hydroxyl-covered β-Ga2O3(010) slab with 5.8 terminal and 5.8 bridging OH per nm² of surface, surface Ga atom (bonded to 5 O, and to N of the adsorbate; 1.7 Å below the adsorbate-free surface's top heavy atom) beside the adsorbed product of the step O-H* + Ti(NMe2)4 → O-Ti(NMe2)3* + HNMe2, coverage 0.73 per nm² by r²SCAN on r²SCAN+rVV10 geometries (remark: the product may have lower forms) -> initial-state Bader charge of Ga (no core hole) 1.93 e, Bader charge on core-ionised Ga, counting the hole's positive charge 2.29 e
MoN in Pnma, Ga on N's site by r2SCAN meta-GGA -> Bader charge on Ga -0.39 e, magnetic moment on the Ga atom 0 Bohr magnetons, relaxation volume ΔV_rel 11.7 Å3, minimum Ga-Mo distance 2.34 angstrom, minimum Ga-N distance 2.87 angstrom
wurtzite gallium(III) nitride in P63mc, #186, interstitial Ta atom (Ta_i), charge +3, atom: Ga with 3 N at 1.93 to 2.01 Å, 1 Ta at 2.42 Å and 5 Ga at 2.45 to 2.49 Å, part of the defect by r2SCAN meta-GGA (remark: metastable, as the same atoms form a lower defect) -> ground-state partial charge on gallium from Bader analysis 0.86 e, defect-induced change in the Bader charge on gallium -0.75 e
zinc-blende GaAs in F-43m, S on As's site next to Zn on Ga's site, charge 0 by r2SCAN meta-GGA -> Ga Bader charge averaged over 3 atoms located 3.1 Å from the center of the defect 0.76 e, As Bader charge averaged over 3 atoms located 3.1 Å from the center of the defect -0.68 e, As Bader charge averaged over 5 atoms located 4.2 Å from the center of the defect -0.67 e, Ga Bader charge averaged over 2 atoms located 4.2 Å from the center of the defect 0.67 e, As Bader charge averaged over 3 atoms located 5.0 Å from the center of the defect -0.67 e
Ga_Ta in a-Ta50Si20N30, mean over sites by r2SCAN meta-GGA (remark: a learned potential made the glass) -> Bader charge on the Ga atom 0.39 e, V_Bader(Ga) 13.8 Å3, local magnetic moment of Ga 0 Bohr magnetons, shortest Ga–X distance (X = any atom) 2.07 angstrom
molybdenum phosphide (MoP) in P-6m2, #187, Ga diffusing by the vacancy mechanism, on P's site, paired with a vacancy of P by r2SCAN meta-GGA -> Q_Bader(Ga), lowest-energy state -0.12 e, m_Ga, lowest-energy state 0 Bohr magnetons, relaxation volume in the lowest-energy state -2.6 Å3, closest Ga-Mo contact in the lowest-energy structure 2.53 angstrom, closest Ga-P contact in the lowest-energy structure 3.14 angstrom
zinc-blende gallium(III) phosphide in F-43m, #216, Cl-on-P substitution (Cl_P), charge 0 by r2SCAN meta-GGA -> Ga Bader charge averaged over 2 atoms located 2.4 Å from the center of the defect 0.87 e, Ga Bader charge averaged over 2 atoms located 2.9 Å from the center of the defect 0.62 e, P Bader charge averaged over 4 atoms located 3.4 Å from the center of the defect -0.78 e, P Bader charge averaged over 2 atoms located 3.7 Å from the center of the defect -0.78 e, Ga Bader charge averaged over 2 atoms located 3.7 Å from the center of the defect 0.80 e, P Bader charge averaged over 2 atoms located 4.0 Å from the center of the defect -0.80 e
CuAu-I ordered InGaAs2, Sc-on-Ga substitution (Sc_Ga), In and Ga in alternate (001) planes (the real alloy is mostly random), charge 0, atom: Ga with 4 As at 2.45 to 2.48 Å, 4.2 Å from the defect by r2SCAN meta-GGA -> ground-state partial charge on gallium from Bader analysis 0.69 e, defect-induced change in the Bader charge on gallium 0.01 e
Ga interstitial in a-La2Si2O7, charge 0, mean over cells' lowest sites by r2SCAN meta-GGA (remark: a learned potential made the glass) -> Bader charge on the Ga atom 0.30 e, N↑ − N↓ 1 Bohr magnetons
clean β-Si3N4(10-10) surface, Ga atom (in a molecule with no bond to the surface; bonded to 2 C) of intact adsorbed GaMe3, coverage 0.76 per nm² by r²SCAN on r²SCAN+rVV10 geometries (remark: partly dissociated, with a bond stretched by over 18%; at best metastable, as a reacted form is lower) -> initial-state Bader charge of Ga (no core hole) 1.21 e
hydroxylated monoclinic ZrO2(-111), with 4.5 bridging OH per nm², Ga atom (bonded to 3 C, and to O of the surface) of intact adsorbed GaEt3, coverage 0.75 per nm² by r²SCAN on r²SCAN+rVV10 geometries (remark: a bond of the surface opens) -> initial-state Bader charge of Ga (no core hole) 1.36 e, Bader charge on core-ionised Ga, counting the hole's positive charge 1.62 e, Bader electrons gained by the adsorbate upon core-hole creation (overestimates the charge transfer) 0.18
gallium antimonide-I, Ga–Te complex (Ga_Sb–Te_Sb), charge -1 by r2SCAN meta-GGA -> q_Bader(Ga) for one atom 1.5 Å from the defect center 0.27 e, q_Bader(Ga) for one atom 2.2 Å from the defect center 0.02 e, Ga Bader charge averaged over 2 atoms located 3.2 Å from the center of the defect 0.22 e, Ga Bader charge averaged over 2 atoms located 3.5 Å from the center of the defect 0.37 e, Sb Bader charge averaged over 4 atoms located 3.7 Å from the center of the defect -0.33 e, q_Bader(Ga) for one atom 4.4 Å from the defect center 0.22 e